Nb4CuGaC2 (P-6m2, No. 187) / r²SCAN / nearest neighbours (Nb–C) 2.17 Å / nearest neighbours (Nb–Cu) 2.72 Å / nearest neighbours (Nb–Ga) 2.83 Å
Sc10Sb3As3 (P-62m, No. 189) / r²SCAN / energy of formation -1.06 eV/atom
Tl3La2BiS6 (C2/m, No. 12) / r²SCAN+rVV10 / nearest neighbours (Bi–S) 2.84 Å / nearest neighbours (La–S) 2.89 Å / nearest neighbours (Tl–S) 3.22 Å
Ca2Zn2As3 (C2/m, No. 12) / r²SCAN / energy above hull 8 meV/atom / cohesive energy 3.18 eV/atom / density 4.76 g/cm³
La3Co4Si4 (I-43m, No. 217) / r²SCAN / field gradient Vzz (La) -30.9 ×10²¹ V/m² / field gradient's asymmetry (La) 0.00 / quadrupole coupling size (La) 154 MHz / highest NQR line (La) 32.9 MHz / field gradient Vzz (Co) 1.31 ×10²¹ V/m² / field gradient's asymmetry (Co) 0.00
TlSrLaCuO5 (P4mm, No. 99) / r²SCAN shifted to the HSE06 gap / calculated onset above band gap 1.07 eV / onset of direct absorption at 10 per μm 2.96 eV / direct absorption at 589 nm 0.00 per μm / efficiency of an ideal solar cell 0.5 μm thick by direct absorption 4.0 %
Y3RhIn3Sn2 (P-62m, No. 189) / r²SCAN / unscreened plasma energy of free electrons 2.87 eV / lowest plasmon 13.31 eV / sunlight absorbed by an opaque piece 49 % / daylight through a 10 nm film 19 % / width of hyperbolic range 0.00 eV / mean interband ε2 from 800 to 2500 nm 16
SrCaZnSbAs (Cmc2_1, No. 36) / r²SCAN+rVV10 / electron mass (along b) 0.16 m_e / electron mass (along a) 0.19 m_e / electron mass (along c) 0.21 m_e